Simulation summary

We ran GGA-PBEsol on the band of the O-H stretch of OH bonded to Ta (3 modes per cell) at the reacting site before the step Ta-O-H* + HfCl4 → Ta-O-HfCl3* + HCl (earlier: TaCl5 binds at O-H and loses Cl as HCl, then H2O replaces the grafted group's Cl with OH, releasing HCl (four times)) on α-cristobalite SiO2(101) with 4.9 single silanols per nm² (1.6 nm² cell) and found that its mean length of the bonds involved in the stretch is 0.972 Å.